Calculated properties

Gd4Cr4SiO20 in I41/amd / DFT (r2SCAN) (remark: the magnetic order is undecided) / net moment 0.00 μB per atom
Ta2NbW4Re2 in I4/mmm / DFT (r2SCAN) / net moment 0.00 μB per atom
Ag2CuTaS4 in P-42m / hybrid DFT (HSE06) / net moment 0.00 μB per atom
Cu3VTe2S2 in Cmm2 / r2SCAN+rVV10 / net moment 0.00 μB per atom
(CO2)3(BCl3) in R3 / r2SCAN+rVV10 / net moment 0.00 μB per atom
Mg2Hf in P-3m1 / DFT (r2SCAN) / net moment 0.00 μB per atom
CaHg2O2 in Cmc21 / DFT (r2SCAN) / net moment 0.00 μB per atom
Ti2FePd in Fm-3m / DFT (r2SCAN) / net moment 0.03 μB per atom
CsNbTeO6 in P4122 / hybrid DFT (HSE06) / net moment 0.00 μB per atom
Ta4Bi in P4/nmm / DFT (r2SCAN) / net moment 0.00 μB per atom
AgAlS2 in P-4m2 / r2SCAN+rVV10 / net moment 0.00 μB per atom
AlN in F-43m / DFT (r2SCAN) / net moment 0.00 μB per atom